[DFT (PBEsol)] (101) facet of SiO₂ (α-cristobalite) terminated by NH₂ at an areal density of 4.9 nm⁻², band of the symmetric C-H stretch of CH3 bonded to N (2 modes per cell) at the reacting site after the step N-H* + Hf(NEtMe)4 → N-Hf(NEtMe)3* + HNEtMe, in-plane cell area of 1.6 nm² (remark: such values missed their lab check in r2SCAN+rVV10; one of several forms of this termination; the product may have lower forms): harmonic wavenumber (intensity-weighted mean) = 2856 cm-1
[r2SCAN+rVV10] Si(110) slab with H atoms on the remaining surface sites, band of the antisymmetric Si-H stretch of SiH3 bonded to Ge (one mode per cell) at the reacting site before the step SiH3* → SiH* + H2(g) (at two bonded surface atoms (Ge-SiH3 and Ge-H)), in-plane cell area of 1.3 nm²: harmonic wavenumber = 2206 cm-1, anharmonic wavenumber (Morse estimate) = 2129 cm-1, harmonic wavenumber with D in place of H = 1594 cm-1
[PBEsol at r2SCAN's lattice] monoclinic HfO₂ (space group P2₁/c, monoclinic), defect pair of nitrogen at an interstitial site and a substitutional silicon impurity at the hafnium site (Nᵢ–Si_Hf), charge +2, C1 symmetry, local vibrational mode: the 2nd highest of 4, an asymmetric O-N-O stretch (remark: its lab check passed, but had no case like this): harmonic wavenumber = 1158 cm-1
[DFT (PBEsol)] β-Si₃N₄(0001) with NH₂ and NH coverages of 6.0 and 6.0 nm⁻², band of the Si-N stretch of NH bonded to Hf and Si (mixed with the motion of the slab's own bonds; one mode per cell) at the reacting site after the step N-H* + Hf(MeCp)2Me(OMe) → N-Hf(MeCp)2(OMe)* + CH4, in-plane cell area of 1.5 nm² (remark: such values missed their lab check in r2SCAN+rVV10; the product may have lower forms): harmonic wavenumber = 855 cm-1